Calculated properties

According to r2SCAN meta-GGA, Ga3InIr4Sr2 (space group P-4m2, #115) has a bandwidth of hyperbolic dispersion of 0.00 eV and a ⟨ε_2^inter⟩ (800–2500 nm) of 32. According to r2SCAN meta-GGA, Zr2Y3CaN6 (space group C2/m, #12) has a bandwidth of hyperbolic dispersion of 0.00 eV and a ⟨ε_2^inter⟩ (800–2500 nm) of 1.2. At the r2SCAN meta-GGA level, Y3Mg3PdZn2 (space group P-62m) shows a bandwidth of hyperbolic dispersion of 0.00 eV and a ⟨ε_2^inter⟩ (800–2500 nm) of 32. According to r2SCAN meta-GGA, Rh2NiSc3 (space group P4/mmm, #123) has a bandwidth of hyperbolic dispersion of 0.00 eV and a ⟨ε_2^inter⟩ (800–2500 nm) of 34. At the r2SCAN meta-GGA level, SnGa2AuBa (space group Imm2, #44) shows a bandwidth of hyperbolic dispersion of 0.00 eV and a ⟨ε_2^inter⟩ (800–2500 nm) of 38. At the r2SCAN meta-GGA level, Fe3Al (space group Immm) shows a bandwidth of hyperbolic dispersion of 0.00 eV and a ⟨ε_2^inter⟩ (800–2500 nm) of 28. At the r2SCAN meta-GGA level, ZnPtY (space group Cmcm, #63) shows a bandwidth of hyperbolic dispersion of 0.00 eV and a ⟨ε_2^inter⟩ (800–2500 nm) of 29. According to r2SCAN meta-GGA, Ga2PdSc (space group Cmcm, #63) has a bandwidth of hyperbolic dispersion of 0.00 eV and a ⟨ε_2^inter⟩ (800–2500 nm) of 29. According to r2SCAN meta-GGA, ZrTiN2 (space group R-3m) has a bandwidth of hyperbolic dispersion of 0.00 eV and a ⟨ε_2^inter⟩ (800–2500 nm) of 11. At the r2SCAN meta-GGA level, SnPtCa (space group P-62m, #189) shows a bandwidth of hyperbolic dispersion of 0.00 eV and a ⟨ε_2^inter⟩ (800–2500 nm) of 29. According to r2SCAN meta-GGA, SnInPd4Sc2 (space group R-3m, #166) has a bandwidth of hyperbolic dispersion of 0.00 eV and a ⟨ε_2^inter⟩ (800–2500 nm) of 26. At the r2SCAN meta-GGA level, Al7Cu2Ba3 (space group R-3m, #166) shows a bandwidth of hyperbolic dispersion of 0.00 eV and a ⟨ε_2^inter⟩ (800–2500 nm) of 40. According to r2SCAN meta-GGA, Al3GaAu4Sr2 (space group P-4m2, #115) has a bandwidth of hyperbolic dispersion of 0.00 eV and a ⟨ε_2^inter⟩ (800–2500 nm) of 47. At the r2SCAN meta-GGA level, Zn2Rh3W (space group P4/mmm, #123) shows a bandwidth of hyperbolic dispersion of 0.00 eV and a ⟨ε_2^inter⟩ (800–2500 nm) of 35. According to r2SCAN meta-GGA, Ga3Pd2Zr2 (space group C2/m, #12) has a bandwidth of hyperbolic dispersion of 0.00 eV and a ⟨ε_2^inter⟩ (800–2500 nm) of 34. At the r2SCAN meta-GGA level, PtSr2 (space group P-62m, #189) shows a bandwidth of hyperbolic dispersion of 0.00 eV and a ⟨ε_2^inter⟩ (800–2500 nm) of 34.